{"compound": "freestanding (101)-oriented monoclinic Hf0.5Zr0.5O2 (P21/c) thin film with a thickness of 7 cation layers", "system": "Hf and Zr in alternate planes, bare", "method": "r2SCAN+rVV10", "remark": "the same calculation in HSE06 missed its lab check; the k-mesh can miss a band edge", "ionisation energy from the bulk band edge (mean of both faces) [eV]": 6.29}
{"compound": "adsorbate-free CoSi2(111) cut to expose an intact Si-Co-Si sandwich layer", "system": "Cl atom (bonded to In, and to Si of the surface; one of 2 alike) of intact adsorbed InCl3, coverage 0.91 per nm²", "method": "r2SCAN on r2SCAN+rVV10 geometries", "remark": "at best metastable, as a reacted form is lower", "ground-state QTAIM charge of Cl [e]": -0.70, "Bader charge of Cl with the core hole (hole charge included) [e]": -0.07, "change in adsorbate Bader electron population from the ground state to the core-hole state (overestimates electron transfer)": 0.48}
{"compound": "MgCp2 adsorbed on hydroxylated monoclinic HfO2(-111), with 2.3 terminal OH and 2.3 bridging OH per nm²", "system": "coverage 0.76 per nm², intact", "method": "HSE06-D3//r2SCAN+rVV10", "remark": "not checked against measurements; partly dissociated, with a bond stretched by over 18%", "E_slab+ads − E_slab − E_ads,free [eV]": -1.94}
{"compound": "second transition state in the aqueous cleavage of the Si-O bond of Si(OH)2-O in the ring Si(OH)2O(Si(OH)2O)3 (a cluster model of SiO2) by HF", "system": "3 further explicit waters, etchant at 1 mol/L, associative path; at this point: H transfer", "method": "ωB97M-V/SMD//B3LYP-D4", "WBI of the Si–O bond to the leaving group": 0.56, "IAO atomic charge at the Si centre [e]": 1.94, "leaving O atom charge (IAO) [e]": -1.04}